Computed values

Task: estimate the transition-state theory on ωB97M-V//r2SCAN+rVV10 result for MoO2Cl2 adsorbed on a full inhibitor layer of ethanol (bound by EtOH + OH* → C2H5O* + H2O; 4.5 per nm²) on hydroxylated (-111) surface of monoclinic ZrO2, with 4.5 bridging OH groups per nm² (1.33 nm² supercell) (remark: not checked against measurements; with estimated vibrations).
Answer: Arrhenius activation energy of molecular desorption at 400 °C 2.06 eV, 250 °C rate constant for desorption as the intact molecule, as log10(k/s⁻¹) -1.2, 400 °C rate constant for desorption as the intact molecule, as log10(k/s⁻¹) 3.2 and 550 °C rate constant for desorption as the intact molecule, as log10(k/s⁻¹) 6.0

Q: What does LAK + Boltzmann transport with a constant mean free path give for ZrCu4Ag (space group F-43m) (structure optimized with r2SCAN) (remark: the same calculation in r2SCAN missed its lab check; the mean Hall coefficient's sign depends on the scattering that is assumed)?
A: The ordinary R_H (295 K, B → 0) is 0.842 ×10⁻¹⁰ m³/C.

Task: estimate the r2SCAN+rVV10 result for near-interface V_O, amorphous HfO2 on 1L WSe2 (6.3 Å deep in amorphous HfO2 from interface 2, site coordinated to 3 Hf, E_F = 0 measured from the VBM of 1L WSe2, molecular O2 reference) (remark: one site in one model; the defect moves or rebonds away from this site; not converged with the cell's size; a lower structure may be missing; not checked against measurements).
Answer: E_f (q = +2) 2.24 eV

Q: What does ωB97X-D3(BJ) give for the product complex (PC) for Ir(CH2CHCH2)(CO)3 + HCOOH → Ir(HCOO)(CO)3 + CH3CHCH2 (protolysis, gas phase) (S = 0)?
A: The interatomic distance R(Ir-C) for the bond cleaved during the reaction is 2.14 Å, the Mayer bond index of the Ir-C bond that the reaction cleaves is 1.29, the interatomic distance R(H-O) for the bond cleaved during the reaction is 3.36 Å, the Mayer bond index of the H-O bond that the reaction cleaves is 0.00, the iridium–oxygen distance for the bond that the reaction forms is 2.07 Å and the Mayer bond order (MBO) of the Ir–O bond created during the reaction is 0.52.

Q: What does PBEsol ΔSCF on r2SCAN geometries give for a C atom (bonded to 6 Ti at 2.04 to 2.16 Å; 4.0 Å from the defect's centre; 2.0 Å into the electrode from the electrode's outer plane) at a C vacancy (2.0 Å into the electrode from the electrode's outer plane) in a stack of monoclinic HfO2(001) sandwiched between Ti3AlC(001) electrodes (remark: atoms' shifts narrowly missed their lab check; one small model of the interface; the stack's own moments are left out)?
A: The C 1s CLS vs. the same atom with the defect absent is 0.05 eV, the contribution of initial-state effects to the carbon 1s XPS shift compared with the same atom without the defect is 0.07 eV and the contribution of final-state screening to the carbon 1s XPS shift compared with the same atom without the defect is -0.02 eV.

Task: estimate the ωB97M-V//ωB97X-D3(BJ) result for gaseous Mo(cod)(CO)4 (name: tetracarbonyl(1,5-cyclooctadiene)molybdenum).
Answer: weight of C-centered 2p orbitals in the relaxed anion's excess-electron orbital 59 %, weight of O-centered 2p orbitals in the relaxed anion's excess-electron orbital 20 %, weight of Mo-centered 4d orbitals in the relaxed anion's excess-electron orbital 8 %, weight of C-centered 2s orbitals in the relaxed anion's excess-electron orbital 5 %, portion of the geometry-optimised anion's extra-electron orbital falling outside the shells occupied in the free atoms 6 % and RMS radius of the excess-electron orbital in the relaxed anion 2.3 Å

Q: What does DFT (r2SCAN) give for an O atom (bonded to 2 In and 1 Ga at 1.83 to 2.18 Å) in amorphous 4:2:3 indium-gallium-zinc oxide (no defects, quench #5) (remark: such values missed their lab check; a learned potential made the glass)?
A: The ¹⁷O QCC (C_Q) is 4.31 MHz and the electric field gradient asymmetry parameter is 0.66.

Task: estimate the hybrid DFT (HSE06) result for CaRhSn2 (space group Cmcm) (r2SCAN structure, axes a < c < b).
Answer: G/A (ballistic) across (111) 0.424 ×10¹⁵ S/m²

Q: What does r2SCAN+rVV10 give for the band of the bend of OH bonded to two Hf (the 3rd highest in wavenumber of 5 such; 3 modes per cell) on amorphous HfO2 with 6.7 OH/nm² (cell area 1.2 nm²) (remark: not checked against measurements; one small patch, and a learned potential made the glass)?
A: The integrated IR absorption intensity per cell, polarised along the surface normal is 24 km/mol.

Task: estimate the PBEsol on r2SCAN geometries result for glide by [001] on the (110) slip plane of SnO2 (space group P4_2/mnm) (interplanar spacing 0.75 Å at the slip plane) (remark: not checked against measurements).
Answer: unstable stacking-fault energy, relaxed only along the normal 1997 mJ/m²

Task: estimate the DFT (PBEsol) result for antipolar orthorhombic Pbca ZrO2 with an aluminum cation fraction of 6.25% and a compensating oxygen-vacancy concentration of 1.56% of O sites (-1% biaxial strain relative to the polar phase's (001) plane, lowest-energy orientation for this phase, one Zr30Al2O63 SQS cell) (remark: not checked against measurements).
Answer: energy referenced to the polar Pca21 film 2.2 meV per formula unit

Q: What does ωB97M-V//ωB97X-D3(BJ) give for the dissociative attachment process e + TaCl2Br → Br⁻ + TaCl2 in the gas phase (remark: not checked against measurements; a ground state's spin is unsure)?
A: The thermodynamic threshold energy at 0 K is 0.81 eV.

Q: What does ωB97M-V//r2SCAN+rVV10 give for the reaction [C5H9O2]* + Hf(NMe2)4 → NMe2* + [C5H9O2]Hf(NMe2)3 (Hf(NMe2)4 = tetrakis(dimethylamido)hafnium) at a full inhibitor layer of pivalic acid (bound by tBuCOOH + OH* → C5H9O2* + H2O; 2.8 per nm²), less one molecule per cell, on amorphous SiO2 with 4.1 OH/nm² (1.45 nm² supercell) (remark: not checked against measurements; an unconfirmed saddle; one patch of a glass that a learned potential made; the slab has a lower form)?
A: The E_TS − E(separated reactants) is -0.06 eV and the activation barrier from the adsorbed state is 1.02 eV.

Task: estimate the r2SCAN+rVV10 with HSE06 band edges result for an interstitial cobalt atom in B3 AlSb (under the most favourable growth conditions for the dopant, Δμ_Co = -0.6 eV relative to the elemental phase) (remark: a lower state may be missing; not checked against measurements).
Answer: formation energy in the +2 charge state with the Fermi level at the valence band maximum 1.79 eV, formation energy in the +1 charge state with the Fermi level at the valence band maximum 1.42 eV, formation energy in the 0 charge state with the Fermi level at the valence band maximum 2.62 eV, formation energy in the -2 charge state with the Fermi level at the valence band maximum 5.67 eV, formation energy in the -3 charge state with the Fermi level at the valence band maximum 7.79 eV and E_form (E_F at midgap) 2.30 eV

Q: What does DFT (PBEsol) give for wurtzite-structure Al0.67Sc0.33N with 8.33% of its cation sites occupied by Y (uniform switching path through layered-hexagonal, (0001) film, ε_biax = +3%, one quasirandom Al28Sc16Y4N48 cell) (remark: not checked against measurements)?
A: The activation barrier for ferroelectric switching is 45.9 meV per formula unit and the total energy change on polarization reversal with the dopant configuration frozen is 3.4 meV per formula unit.

Task: estimate the a mean-field microkinetic model on optB88-vdW//rev-vdW-DF2 (worse than guessing on published processes) result for thermal ALD of NiSi2 on Si-terminated NiSi2(111) from NiCp(NO), then Si3H8 (doses: 10 Pa for 2 s then 100 Pa for 10 s, with 5 s purges) (remark: this model missed its lab check; growth from the precursor alone may be false; the model has no sink for the precursor's carbon, so any that stays limits growth; saturation is unsure, as dense layers rebuild the surface; no growth of NiSi2, with solid Si3N4 favoured; that may be false, as this functional puts deposition too far uphill).
Answer: net growth per cycle (GPC) of Ni at 100 °C 0.00 atoms/nm², net growth per cycle (GPC) of Si at 100 °C 0.00 atoms/nm², net growth per cycle (GPC) of Ni at 200 °C 0.00 atoms/nm², net growth per cycle (GPC) of Si at 200 °C 0.00 atoms/nm², net growth per cycle (GPC) of Ni at 300 °C 0.00 atoms/nm² and net growth per cycle (GPC) of Si at 300 °C 0.00 atoms/nm²

Task: estimate the r2SCAN+rVV10 on rev-vdW-DF2 geometries result for an ordered monolayer of the phosphonic acid C10H6F17O3P (R-PO(OH)2 → RPO3* + H2, R = 1H,1H,2H,2H-perfluorodecyl) on clean W(110) (molecules packed at 2.83 per nm², 1 to a cell) (remark: not checked against measurements).
Answer: reaction energy per molecule relative to the uncoated surface and gas-phase molecules (negative = favorable) -4.22 eV and surface work function prior to functionalisation 5.03 eV

Task: estimate the r2SCAN+rVV10//rev-vdW-DF2 result for Si2H6* → SiH3SiH2* + H* on Mo(110) already carrying 10.7 × 10¹⁴ O adatoms/cm² (surface cell area 1.12 nm²) (remark: the same calculation in rev-vdW-DF2 missed its lab check on clean surfaces' barriers; the layer rearranges into a higher form than its reference, and a lower one may exist; an adsorbate has partly split; an adsorbed state may be short-lived; it may split as it lands; the layer has a lower arrangement that the search missed; the barrier may be too low, as DFT didn't follow the whole path).
Answer: transition-state energy relative to the adsorbed reactant 0.61 eV

Task: estimate the ωB97M-V//ωB97X-D3(BJ) result for the gas-phase dissociation SeMe(SH) → SeMe + SH (remark: not checked against measurements).
Answer: BDE at 0 K 2.37 eV

Task: estimate the DFT (PBEsol) result for randomly placed Ti atoms on Hf sites in HfN (space group Fm-3m) (12.0 per 100 lattice sites, or 24% of the Hf sites).
Answer: d_min(Ti–Ti) 2.98 Å, shortest Ti–Hf distance 3.02 Å, shortest Ti–N distance 2.10 Å, d_min(Hf–Hf) 3.06 Å, shortest Hf–N distance 2.14 Å and d_min(N–N) 3.04 Å

Q: What does ωB97M-V//ωB97X-D3(BJ) give for the gas-phase dissociation GeCl4(py)⁻ (in loosely held pieces) → GeCl3(py)⁻ (as loosely held pieces) + Cl (py: pyridine) (remark: not checked against measurements)?
A: The fragmentation energy at 0 K is 1.79 eV.

Task: estimate the binary-encounter-Bethe (BEB) theory on Hartree-Fock orbitals with an ωB97M-V threshold result for gaseous SiHI2 (name: diiodosilyl radical) (remark: not checked against measurements).
Answer: 10 eV total electron ionisation (EI) cross-section 0.311 Å², 12 eV total electron ionisation (EI) cross-section 1.54 Å², 15 eV total electron ionisation (EI) cross-section 4.25 Å², 20 eV total electron ionisation (EI) cross-section 7.92 Å², 30 eV total electron ionisation (EI) cross-section 11.9 Å² and 50 eV total electron ionisation (EI) cross-section 14.1 Å²

Task: estimate the scalar-relativistic r2SCAN result for an isolated pair of neutral F and Mg atoms (lowest electronic state found, relative to the separate atoms) (remark: not checked against measurements).
Answer: interatomic potential energy U(r) at r = 0.4 Å 540.2 eV, interatomic potential energy U(r) at r = 0.45 Å 388.1 eV, interatomic potential energy U(r) at r = 0.5 Å 285.5 eV, interatomic potential energy U(r) at r = 0.6 Å 166.2 eV, interatomic potential energy U(r) at r = 0.7 Å 106.6 eV and interatomic potential energy U(r) at r = 0.8 Å 72.86 eV

Task: estimate the RPBE//r2SCAN+rVV10 result for the ligand transfer F* + Al(CH3)3 → CH3* + AlF(CH3)2, which hands CH3 to a top Ca atom (originally bonded to 7 F) on CaF2(111) (1.52 nm² cell) (remark: not checked against measurements).
Answer: adsorption energy of the reactant in the initial state, negative when bound -0.29 eV